DFT results

Formula; Space group; Case; Method; Density of states within about 0.2 eV of the Fermi energy [states/eV per atom]
Y6Sb5Se; C2/m; (010) facet, 6.4 Å film; r2SCAN+SOC; 0.526